Computed values

compound & system & method & remark & result \\
\hline
a-SiO$_{2}$ carrying 2.1 trimethylsilyloxy groups and 2.1 OH per square nanometre & surface Si atom (bonded to O and 2 C, and to O of the adsorbate; 1.7 Å below the adsorbate-free surface's top heavy atom) beside reacted acetylacetone (enol) (turned into C6H11O2 (with CH3 from the slab, on Si)), surface coverage 0.69 nm⁻² & PBEsol ΔSCF on r²SCAN+rVV10 geometries & its lab check passed, but had no case like this; one small patch, and a learned potential made the glass; the surface is metastable, as it has a lower form; other products may be lower & E$_{B}$(Si 2p3/2) (adsorbate-free surface E$_{vac}$ = 0, calibrated to one experimental line) 106.12 eV; E$_{B}$(Si 2p3/2) − E$_{B}$(substrate Si 2p3/2) -2.01 eV \\
bare θ-TaN(0001), ending in Ta & Si atom (in C4H12NSi; bonded to N and 2 C, and to 2 Ta of the surface) of reacted SiMe3(NMe2) (split into C4H12NSi (on Ta), CH2 (on Ta) and H (on Ta)), surface coverage 1.12 nm⁻² & RPBE ΔSCF on r²SCAN+rVV10 geometries & its lab check passed, but had no case like this; the surface is metastable, as it has a lower form; other products may be lower & Si 2p3/2 binding energy (referenced to the Fermi level, calibrated to one measured line) 100.15 eV \\